Calculated properties

am-SiO2 with a surface concentration of 4.1 Si-CH3 moieties per nm², N atom (in a molecule with no bond to the surface; bonded to 2 C and Zr; one of 4 alike) of intact adsorbed Zr(NMe2)4, coverage 0.69 per nm²
functional: r2SCAN ΔSCF on r2SCAN+rVV10 geometries
remark: its lab check passed, but had no case like this; one small patch, and a learned potential made the glass
N 1s core ionization energy (relative to the vacuum level of the surface with no adsorbate, calibrated using one experimental peak): 402.17 eV

amorphous Si3N4 slab terminated by NH2 (4.3 nm⁻²) and NH (4.3 nm⁻²), N atom (bonded to H and 2 C, and to Si of the surface; donating an H bond to N) of intact adsorbed HNMe2, coverage 0.86 per nm²
functional: HSE06 ΔSCF on r2SCAN+rVV10 geometries
remark: its lab check passed, but had no case like this; one small patch, and a learned potential made the glass; the surface is metastable, as it has a lower form
N 1s core ionization energy (relative to the vacuum level of the surface with no adsorbate, calibrated using one experimental peak): 404.13 eV
N 1s chemical shift referenced to the substrate's own N 1s line: 3.05 eV